{"compound": "Sc2InN3", "space_group": "P-3m1", "method": "PET-OMat-S+D3(BJ) (machine-learned potential)", "energy relative to the C2/m order with 44% unlike pairs [meV/atom]": -3.566}